Calculated properties

When [Ni(SO$_{4}$)$_{2}$(H$_{2}$O)$_{4}$]2- in aqueous media (octahedral, triplet, ligand bound by 2 sulfuryl O; ligand, in any protonation state: sulfate) is calculated with ωB97M-V/SMD//B3LYP-D4 with no outer waters, the Wiberg bond order from Ni to the ligand's sulfuryl O is 0.18 and the Wiberg bond order from Ni to water is 0.16.